{"compound": "In2Se2S", "space_group": "P6_1", "system": "temperature: 300", "method": "DFT (r2SCAN)", "κ_L along the highest-κ direction at room temperature (r2SCAN, BTE) [W m-1 K-1]": 1.39, "directionally averaged lattice thermal conductivity κ_l at room temperature for a monoisotopic composition (Peierls–Boltzmann equation, r2SCAN) [W m-1 K-1]": 1.32, "four-phonon contribution to the total scattering rate of heat-carrying phonons at room temperature (BTE, r2SCAN) [%]": 10.2, "MFP below which phonons contribute 50% of κ_lat at room temperature (r²SCAN, BTE) [nm]": 67.4, "r2SCAN-BTE κ_l ∥ a at room temperature [W m-1 K-1]": 1.27, "lattice thermal conductivity along the b axis at room temperature (BTE, r2SCAN) [W m-1 K-1]": 1.27}